Calculated properties

Interstitial Ni in BeSnP2 in I-42d was studied in the study of a defect (r2SCAN, against HSE06's band edges), where its ΔEf of the defect at midgap under optimal growth conditions for its formation equals 1.75 eV and its midgap interstitial formation energy E_form relative to the elemental phase equals 1.18 eV.